Computed values

stumpflite (PtSb) by r2SCAN => electron-phonon resistivity at 300 K 18.3 μΩ cm
ZrAuIn2 (P4/mmm) by r2SCAN => electron-phonon resistivity at 300 K 21.2 μΩ cm
Heusler SnNi2Lu by r2SCAN => electron-phonon resistivity at 300 K 46.2 μΩ cm
anti-CdI2-type Ti2O (P-3m1) by PBEsol => electron-phonon resistivity at 300 K 22.8 μΩ cm
Th3RhAl5 (P-62m) by r2SCAN => electron-phonon resistivity at 300 K 39.0 μΩ cm
Pd4RhScH4 (Cmmm) by r2SCAN => electron-phonon resistivity at 300 K 63.7 μΩ cm
AlSc3O (Pm-3m) by r2SCAN => electron-phonon resistivity at 300 K 31.5 μΩ cm
Cu3Au-type InMg3 by r2SCAN => electron-phonon resistivity at 300 K 6.2 μΩ cm
NiZr3 (Cmcm) by PBEsol => electron-phonon resistivity at 300 K 84.9 μΩ cm
Hg4LaCs (P6/mmm) by r2SCAN => electron-phonon resistivity at 300 K 59.2 μΩ cm
LiOs2Be7Si2 (P3m1) by r2SCAN => electron-phonon resistivity at 300 K 47.3 μΩ cm
Pd4LiH3 (I-4m2) by PBEsol => electron-phonon resistivity at 300 K 8.6 μΩ cm
CaNiZnGe2 (I-4m2) by PBEsol => electron-phonon resistivity at 300 K 16.9 μΩ cm
GaNiSi (F-43m) by PBEsol => electron-phonon resistivity at 300 K 7.3 μΩ cm
Al2Ba (P6/mmm) by r2SCAN => electron-phonon resistivity at 300 K 63.2 μΩ cm
HgSc2H2 (I4/mmm) by r2SCAN => electron-phonon resistivity at 300 K 32.5 μΩ cm
Al2TiSi (I-4m2) by r2SCAN => electron-phonon resistivity at 300 K 35.7 μΩ cm
Pd5MgSe (P4/mmm) by PBEsol => electron-phonon resistivity at 300 K 23.7 μΩ cm
Al6Hf (Cmmm) by r2SCAN => electron-phonon resistivity at 300 K 10.3 μΩ cm
GaNi4La (P-6m2) by r2SCAN => electron-phonon resistivity at 300 K 26.9 μΩ cm
ZnV2C (R-3m) by PBEsol => electron-phonon resistivity at 300 K 36.1 μΩ cm
Ga2NiLi (Fm-3m) by PBEsol => electron-phonon resistivity at 300 K 7.2 μΩ cm
Nb2MgB6 (P6/mmm) by r2SCAN => electron-phonon resistivity at 300 K 18.1 μΩ cm
Sn5Ni4Li (P-6m2) by PBEsol => electron-phonon resistivity at 300 K 10.5 μΩ cm
NiCaGeN (P4/nmm) by r2SCAN => electron-phonon resistivity at 300 K 30.2 μΩ cm
ZnTi2N (P6_3/mmc) by PBEsol => electron-phonon resistivity at 300 K 31.6 μΩ cm
ThSbAs (I4/mmm) by r2SCAN => electron-phonon resistivity at 300 K 17.1 μΩ cm
C15 ScAl2 (Fd-3m) by r2SCAN => electron-phonon resistivity at 300 K 16.2 μΩ cm
ZnPd3Ca2 (R-3m) by PBEsol => electron-phonon resistivity at 300 K 9.6 μΩ cm
CaGa2 (Imma) by PBEsol => electron-phonon resistivity at 300 K 30.8 μΩ cm
YCu2Si2 (I4/mmm) by r2SCAN => electron-phonon resistivity at 300 K 9.7 μΩ cm
Co2SrGeSi (I4mm) by PBEsol => electron-phonon resistivity at 300 K 17.4 μΩ cm